DFT results

tetragonal Al$_2$CoNb [P4/mmm], [110], [001] shear strain component = +1.5%; DFT (PBEsol); N(E) within ~0.2 eV of E$_F$: 0.779 states/eV per atom; mean Fermi velocity ⟨v$_F$⟩: 3.462 10⁵ m/s; spin polarization around the Fermi energy: -18.61 %; highest spin magnetic moment among all atomic sites: 0.417 μB; strain-induced change in total energy: 1.236 meV atom⁻¹; σ$_{shear}$: 1.872 GPa
chalcopyrite cadmium germanium phosphide [I$\bar{4}$2d]; DFT (PBEsol); computed E$_g$: 0.83 eV [experimental value: band gap 1.8 eV (0 K)]
orthorhombic NbTi$_2$Hf$_2$N$_5$ [Imm2]; MACE-MPA-0 (machine-learned potential); incompressibility: 262 GPa
Ga3AlB2N6 [P3m1]; rev-vdW-DF2; N(E) within ~0.4 eV of E$_F$: 0.065 states/eV per atom
monoclinic AlGa$_3$InY$_3$N$_8$ [Pm], ε_[001] = +3%, uniaxial; DFT (PBE); average electron effective mass: 0.23 m0
Ge3SnO8 [P2/m]; DFT (PBEsol); lowest Γ-point phonon frequency excluding acoustic modes (imaginary reported as negative): 132.2 cm-1
monoclinic Mo$_2$NbMg [P2/m]; PET-MAD-S 1.6 (machine-learned potential); ΔE$_f$: 0.20 eV per atom
hexagonal NbTaN$_2$ [P$\bar{6}$]; r2SCAN meta-GGA; length of lattice vector a: 5.218 Å; c: 5.829 Å; mass density: 10.94 g/cm³; average nearest-neighbor distance ⟨d$_{NN}$⟩: 2.080 Å